* gas-phase dissociative electron attachment e⁻ + YCl2(OMe) → YCl2⁻ + OCH3: PBE0-D3(BJ)//ωB97X-D3(BJ) (remark: not checked against measurements) Eth (thermochemical, 0 K) 3.49 eV
* Ge(100)-p(2×2) (clean, buckled dimers), surface Ge atom (bonded to 3 Ge, and to Ge of the adsorbate; 0.4 Å below the adsorbate-free surface's top heavy atom) beside reacted GeH4 (split into GeH3 (on Ge) and H (on Ge)), coverage 0.78 per nm²: HSE06 ΔSCF on r2SCAN+rVV10 geometries (remark: its lab check passed, but had no case like this; a 3p hole stands in for the 3d one; other products may be lower) Ge 3d5/2 core-level binding energy (CLBE, from the surface's pre-adsorption vacuum level, aligned to one measured peak) 34.10 eV, ΔEB(Ge 3d5/2) relative to the substrate line 0.27 eV
* OH-terminated amorphous TiO2 (4.1 OH nm⁻²), reaction [C4H9O3P]H* + Ru(EtCp)2 → [C4H9O3P]Ru(EtCp)* + EtCpH (Ru(EtCp)2 = bis(ethylcyclopentadienyl)ruthenium) at a full inhibitor layer of butylphosphonic acid (bound by BuPO3H2 + OH* → PC4H10O3* + H2O; 3.4 per nm²), 1.46 nm² cell: r2SCAN+rVV10 (remark: one patch of a glass that a learned potential made) Bader atomic charge of the H atom taking part in the reaction, at the transition state 0.48 e, Bader atomic charge of the Ru atom taking part in the reaction, at the transition state 0.82 e, Bader atomic charge of the C atom taking part in the reaction, at the transition state -0.21 e
* wurtzite Al0.75Sc0.25N alloyed with Ga at 16.7% of the cation sites, (0001) film at +3% biaxial strain, one quasi-random Al28Sc12Ga8N48 cell, uniform polarization reversal through the layered hexagonal structure: PBEsol (remark: not checked against measurements) polarisation switching barrier 121.1 meV per formula unit, energy of the polarization-reversed state with respect to the starting state, for a fixed dopant arrangement 3.8 meV per formula unit
* alpha-quartz silica, F_i–H_i, charge +1, spin 1/2, about C1 symmetry, nucleus: Si with 4 O at 1.59 to 1.69 Å, 1.69 Å from the atom with the most spin: HSE06 (remark: HSE06, which gave the structure, may spread the hole too far) Voronoi spin population of the atom -0.008 electrons, l = 0 projected spin population in the atom's PAW sphere -0.003 electrons, p contribution to the site's PAW-sphere spin magnetisation -0.009 electrons, Nd↑ − Nd↓ in the atom's PAW sphere -0.001 electrons
* aqueous Si–Si hydrolysis of the silicon model cluster SiF3–SiH3, 3 further explicit waters, in pure water, associative path: r2SCAN-D4/SMD//B3LYP-D4 (remark: this method missed its lab check) ΔG of the reactant complex vs. separated reactants (25 °C) 19.1 kJ/mol, Gibbs energy of activation for TS1 measured from the separated reactants (Si-O formation and H transfer, 25 °C) 46.7 kJ/mol, Gibbs free energy of the intermediate (adduct) relative to the separated reactants at 25 °C 10.8 kJ/mol, TS2 free energy relative to the sum of the isolated reactants (Si-Si breaking, transfer of 3 H, T = 25 °C) 87.8 kJ/mol, Gibbs free energy change from the separated reactants to the product complex at 25 °C -94.8 kJ/mol
* hafnium silicate (HfSiO4) [I4_1/amd, No. 141], C_O defect: DD-RSH-CAM (remark: an unsure finite-size correction) (+4/+6) charge transition level above the VBM 2.58 eV, (+4/+6) charge transition level below the CBM 6.29 eV
* O interstitial in amorphous In-Ga-O (In:Ga = 2:1), charge 0, as a peroxide ion, with O bonded to In at 2.26 Å, In at 2.35 Å, and O bonded to Ga at 1.93 Å, In at 2.21 Å, In at 2.40 Å: r2SCAN (remark: a learned potential made the glass) oxygen–oxygen bond length 1.488 angstrom, highest harmonic frequency from a partial Hessian of the defect atoms only 837 1/cm, average net Bader charge on that O -0.73 e
* non-crystalline Si3N4, reaction Si-N + HF → Si-F + H-N of one molecule with one Si-N bond, mean over 3 typical bonds: r2SCAN on r2SCAN+rVV10 geometries (remark: the same calculation in r2SCAN+rVV10 missed its lab check on reaction energies; a learned potential made the glass; many such bonds gave no path; at some sites the attacked bond doesn't fully break) energy of reaction from the separated gas molecule and glass, negative when energetically favored 0.22 eV
* amorphous InGaZnO_x (In/Ga/Zn molar ratio 5/1/3), Zn atom (bonded to 3 O at 1.84 to 1.95 Å), defect-free, quenched sample 1: LAK on r2SCAN geometries (remark: such values missed their lab check; a learned potential made the glass) C_Q (e²qQ/h) of ⁶⁷Zn 55.1 MHz
* an O vacancy with added S near the interface of amorphous HfO2 on amorphous In3GaZn2O8, 0.5 Å into the amorphous In3GaZn2O8 from interface 1: HSE06 (remark: one site in one model; a lower structure may be missing; not checked against measurements) binding energy with respect to atomic S (positive = exothermic binding), q = +2 → +2 2.27 eV
* 180° domain wall on the (31-40) plane in wurtzite CdSe, an IDB* with a kink every 3½ cells, whose step moves those kinks, at +3% biaxial strain across the polar axis: HSE06 on r2SCAN+rVV10 geometries (remark: not checked against measurements; small changes of the gap are unreliable) calculated electronic band gap (of a single domain, on the supercell's k-mesh) 1.37 eV, calculated electronic band gap (with the walls, on the supercell's k-mesh) 1.37 eV, upward shift of the valence band top from its single-domain position 0.02 eV, conduction-band edge shift relative to a single domain 0.02 eV